First-principles data

cubic Ag₂O by DFT-r2SCAN => density-of-states mass of the electrons 0.525 mₑ, electron mass in the lightest direction 0.531 mₑ, electron mass in the heaviest direction 0.531 mₑ, electrons' distance to the next band at their edge 2.23 eV, density-of-states mass of the holes 2.569 mₑ, hole mass in the lightest direction 1.132 mₑ; vs experiment: electron mass 0.7 m_e
NaVO3·H2O [P1] by r2SCAN+rVV10 => volume 10.0 Å³ per atom
rhombohedral Be₃Ni₂Co₂Ge [R3̄m, rhombohedral] by DFT-r2SCAN => formation energy -0.30 eV per atom
cubic InPd₃ [Pm3̄m, cubic] by DFT-r2SCAN => energy above competing phases 30 meV/atom, states at Fermi level 0.75 per eV per atom